Calculated properties

| formula | symmetry | case | method | lowest optical-branch frequency at the BZ center (negative for an imaginary mode) [cm^-1] |
|---|---|---|---|---|
| BeZn2Te3 | P3m1 | at 0.5 GPa | LDA+U | 40.03 |